Computed values

gas-phase reaction CH3C(O)OH + SiH(NH2)3 → H2 + Si(NH2)3(OC(O)(CH3)), second reactant: a molecular model of a hydride on nitride; surface modeled: silicon nitride / PW6B95-D3(BJ)//ωB97X-D3(BJ) (remark: not checked against measurements) / enthalpy change from reactants to products at 298 K: -107.9 kJ/mol
second transition state for Si–O bond cleavage in the SiO2 cluster model Si(OSiH3)(OH)2-OH by HF and H3O⁺ in aqueous solution, 3 further explicit waters, etchant at 1 mol/L, its parts already together, associative path; at this point: Si-O breaks / ωB97M-V/SMD//B3LYP-D4 / WBI of the Si–O bond to the leaving group: 0.20 / intrinsic atomic orbital (IAO) charge on the Si center: 1.97 e / q_IAO(leaving O): -0.75 e
monoclinic HfO2 [P21/c], La on Hf's site next to a vacancy of O, on the O site with 3 Hf neighbours at a mean 2.08 Å, net spin 0 μB at charge -1 and 1 μB at charge -2 / HSE06 (remark: from an extrapolated curve; such barriers missed their lab check, and real ones can be far lower) / Marcus barrier for electron capture in charge state -1: 0.10 eV
interstitial O near the interface of amorphous Al2O3 on amorphous InGaZn4O7, 0.3 Å into the amorphous Al2O3 from interface 2, bonded to 1 Al + 1 O at charge 0, bonded to 2 Al + 1 Ga at charge -2 / HSE06 (remark: one site in one model) / M_tot (spin) for charge state -2: 0.00 μB / shortest interatomic distance from the O atom to a bonded neighbour, Al, charge state -2: 1.799 Å / IAO atomic charge of O for the defect in charge state -2: -0.89 e
alpha-Al2O3 [R-3c], interstitial C, charge +1, spin 1/2, about C1 symmetry, nucleus: O with 4 Al at 1.86 to 1.91 Å, 2.36 Å from the atom with the most spin / r2SCAN on HSE06 geometries (remark: this charge is never the stable one) / spin density integrated over the atom's Voronoi cell: 0.021 electrons
2H-MoSe2 [P63/mmc], Y on Mo's site / HSE06 (remark: a charge may not be stable; not checked against measurements) / trap level Et − Ev (−3/−2): 1.37 eV / trap depth Ec − Et (−3/−2): 0.05 eV
germanium-doped tetragonal Hf0.5Zr0.5O2 (P42/nmc) with 6.25% of cation sites taken by Ge and 3.12% of O sites empty without charge compensation, no applied stress, one SQS realization with cell contents Hf15Zr15Ge2O62 / PBEsol (remark: not checked against measurements; the cell is held, and may deform if free) / direction-averaged optical permittivity: 5.47
gaseous Zr(OMe)4(PH3) / PBE0-D3(BJ) / permanent electric dipole moment: 1.58 D / ε_HOMO: -7.28 eV / calculated HOMO-LUMO energy gap: 6.88 eV / ZPE: 499.7 kJ/mol / standard absolute molar entropy, 298 K: 626 J/(mol K) / harmonic frequency of the mode with the highest IR intensity: 1209 1/cm
amorphous Zr2Al2O7, reaction Al-O + H2O → Al-OH + H-O of one molecule with one Al-O bond, at one 2.08 Å bond picked as typical, with the attacked Al bonded to 5 O, and the leaving O to 2 Al and 2 Zr at angles of 91°, 94° and 109° to the bond / r2SCAN on r2SCAN+rVV10 geometries (remark: not checked against measurements; a learned potential made the glass; other bonds change too; the search is unsure in glasses with a metal) / energy of the pre-reaction complex relative to the gas-phase molecule and the bare glass: 1.14 eV
decomposition of surface-bound NCHO to surface-bound NCO and hydrogen adatom on Cu(111) / harmonic transition-state theory on RPBE//rev-vdW-DF2 / decadic logarithm of the forward rate coefficient in s⁻¹ at 200 °C: 5.7 / decadic logarithm of the forward rate coefficient in s⁻¹ at 300 °C: 7.1 / decadic logarithm of the forward rate coefficient in s⁻¹ at 400 °C: 8.2 / lg(k_rev/s⁻¹) at 300 °C, site-normalised, unit coverages: -0.3
gas-phase electron-impact dissociative ionization InHBr + e⁻ → Br⁺ + InH + 2e⁻ / r2SCAN-D4//ωB97X-D3(BJ) (remark: not checked against measurements) / thermochemical threshold at 0 K: 14.28 eV
amorphous InGaZnO4 generated with a cooling rate of 3 K/ps, O atom (neighbours Zn at 1.95 Å (which has 4 O), Zn at 1.96 Å (4 O), In at 2.07 Å (4 O); 2.32 Å from the defect) at an O vacancy (charge +1; the missing O was bonded to 1 In, 1 Ga and 2 Zn; nearest metals Ga at 1.8 Å, Zn at 1.9 Å, In at 2.5 Å, Zn at 2.8 Å and Ga at 3.6 Å) / HSE06 on r2SCAN geometries (remark: a learned potential made the glass; it may ionize in a larger cell; this form is never the stable one in HSE06) / local s spin magnetization inside the PAW sphere: 0.009 electrons / p-projected spin density integrated over the atomic PAW sphere: 0.062 electrons
clean W(100), one impact of a neutral 25 eV He atom, incident along the normal, on a line that passes 1.27 Å from W at the top and 1.01 Å from W 1.5 Å below the top, slab at 0 K / r2SCAN molecular dynamics (remark: one trajectory, not a mean) / maximum He penetration depth (measured from the highest target atom, negative above it): 0.69 Å / nearest approach of the impinging particle to any tungsten atom: 1.02 Å / largest recoil energy imparted to any one tungsten atom of the target: 1.91 eV
CHCHCO(ads) → C2H2(ads) + CO(ads) on Rh(211) / optB88-vdW//rev-vdW-DF2 (remark: not checked against measurements) / reaction energy for separately adsorbed reactants and products: -0.97 eV
amorphous In-Ga-Zn oxide (In:Ga:Zn = 10:1:1), O vacancy (charge +1; the missing O was bonded to 3 In; nearest metals In at 1.7 Å, In at 2.2 Å, In at 2.3 Å, In at 3.2 Å and In at 3.6 Å) / LAK on r2SCAN geometries (remark: not checked against measurements; a learned potential made the glass; this form is never the stable one in HSE06) / square root of the second central moment of the full EPR spectrum due to In, Ga and H hyperfine interactions: 364.6 mT / square root of the second central moment of the full EPR spectrum due to In, Ga and H hyperfine interactions without the nucleus contributing most: 17.3 mT / participation ratio (PR) of the spin density as a fraction of a roughly 180-atom cell: 0.040
NH2NH adsorbed on Cl-precovered Mo(110) with 5.3 Cl atoms per nm², cell cross-section 1.12 nm^2 / rev-vdW-DF2 (remark: the layer rearranges into a higher form than its reference, and a lower one may exist) / sum of net atomic Bader charges over the adsorbate: -0.45 e / adsorption-induced work function change: -0.40 eV / highest adsorbate normal-mode frequency (harmonic approximation): 3336 1/cm